Calculated properties

r2SCAN on HSE06 geometries gives a Li-for-Ga substitution (Li(Ga)) in alpha-GaN (charge -1, spin 1/2, about C3v symmetry, nucleus: Ga with 4 N at 1.93 to 1.96 Å, 1.94 Å from the atom with the most spin, mean of 3 alike) a C_Q(⁶⁹Ga) of 14.7 MHz and an atomic spin population (Voronoi partitioning) of -0.007 electrons.